Within r2SCAN meta-GGA, La2YIn3Se6 (C2/m) is found to have an E_f of -1.54 eV atom⁻¹.
Ba2SrLu4O9 (R32) (at 10 gigapascals) was studied in DFT (PBEsol), where its volume per atom equals 14.6 Å3/atom.